First-principles data

At the r²SCAN0 level, BaSbAsP (space group Cm) shows a volume of 30 Å³/atom.
According to DFT-PBEsol, the Pd_Cu^{0} defect in Pd-Ni-Cu compound Pd6NiCu (space group C2/m) (32-site supercell, all Δμ = 0 relative to the elemental phases) has a formation energy of 0.2 eV.
At the MACE-MPA-0 (machine-learned potential) level, Zr4C3P (space group R-3m) shows a volume of 14 Å³/atom.
According to BEEF-vdW, the (100) surface plane of MgBeZn2O4 (magnesium beryllium zinc oxide) (space group I-42m) (6.6 Å thick film) has a CBM depth below vacuum of 5.9 eV.